Computed values

Compound; Symmetry; Case; Functional; Remark; Result
cubic Ru3 Ti1; Pm-3m, #221; -; HISS+SOC; -; lowest zone-centre optic mode frequency (negative when imaginary) 112.5 cm^-1
BaZnOTe; P3m1; -; r2SCAN+rVV10; -; atomic volume 25 Å3/atom
rhombohedral Bi2 Lu1 Na1 O6; R3, #146; -; r²SCAN; -; calculated smallest direct gap 1.147 eV
trigonal Se1 Te1 Zr1; P-3m1, #164; -; r2SCAN+D3(BJ); without LO-TO splitting; ω_max(Γ) 248 cm^-1
tetragonal O1 Ta1; P4/nmm, #129; -; optB88-vdW; -; "near-Fermi-level density of states (DOS, window half-width ≈ 0.2 eV) 0.640 states/eV per atom; Fermi velocity averaged over the Fermi surface 4.032 10⁵ m/s"
monoclinic S4 Te3 Y4; C2/m, #12; [100]–[010] shear strain: +1.2%; HSE06; -; calculated E_gap 2.2 eV
orthorhombic Au2 Mo1 Ru2 Ta1; Amm2, #38; -; HSE06; doubtful: the cell and its end members may not have kept one structure; mixing energy relative to TaRuAu and MoRuAu in the I4mm structure 18.47 meV per atom
tetragonal Fe1 Zn2 Zr3; P4/mmm, #123; -; r2SCAN+rVV10; -; atomic volume 18 Å3/atom